{"formula": "a-HfO2/a-In2O3 stack", "case": "Al on In's site with added H (charge +1; 3.5 Å into the amorphous In2O3 from the interface; nearest its centre are O at 1.5 Å, Al at 1.6 Å and H at 1.6 Å) in a stack", "xc": "PBEsol on HSE06 geometries", "remark": "atoms' shifts narrowly missed their lab check; one small model of the interface; includes a wider rearrangement of the stack", "defect-induced In 3d BE shift in the initial-state approximation (one atom, 3.2 Å from the defect center) [eV]": -0.16, "defect-induced In 3d BE shift in the initial-state approximation (one atom, 3.3 Å from the defect center) [eV]": 0.40, "defect-induced O 1s BE shift in the initial-state approximation (one atom, 3.3 Å from the defect center) [eV]": 0.38, "defect-induced O 1s BE shift in the initial-state approximation (one atom, 3.4 Å from the defect center) [eV]": 0.36, "defect-induced O 1s BE shift in the initial-state approximation (one atom, 4.0 Å from the defect center) [eV]": 0.08, "defect-induced In 3d core-level binding energy shift (initial-state approximation, single atom at 4.1 Å from the defect centre, lower-valued of 2 groups there) [eV]": 0.24}